Calculated properties

When the (110) surface of Y4ZnAl3 in P4/mmm (10.0 Å film) is calculated with hybrid DFT (HSE06), the electron work function is 3.41 eV.
When the (11-20) surface of WMo2Ru3 in P-6m2 (8.2 Å film) is calculated with DFT (r2SCAN), the electron work function is 4.18 eV.
When Sr2NbO4 (100) in I4/mmm, tetragonal (t_film = 6.0 Å) is calculated with DFT-PBEsol, the electron work function is 2.12 eV.
When CrAg8 (001) in I4/mmm, tetragonal (t_film = 4.1 Å) is calculated with hybrid DFT (HSE06) (remark: doubtful), the electron work function is 4.22 eV.